Calculated properties

[B1WC] ordered Zn₀.₂Hg₀.₈Se₀.₂Te₀.₈ [P1] (remark: doubtful: it includes the strain energy of another functional's geometry): energy of mixing from Zn5SeTe4 and Hg5SeTe4 in the I-4 structure = 3.540 meV/atom
[DFT (r2SCAN)] ordered Zn₀.₄Hg₀.₆Se₀.₂Te₀.₈ [C2]: energy of mixing from Zn5SeTe4 and Hg5SeTe4 in the I-4 structure = 4.588 meV/atom